* NiSi in Pnma, no. 62, one B atom captured by the Si monovacancy, B next to 6 Ni and 2 Si: r2SCAN+rVV10 on rescaled r2SCAN geometries (remark: not checked against measurements) binding energy of interstitial B to the vacancy (positive if they attract, without zero-point energy) 2.55 eV, binding energy of interstitial B to the vacancy (positive if they attract, with zero-point energy from r2SCAN) 2.58 eV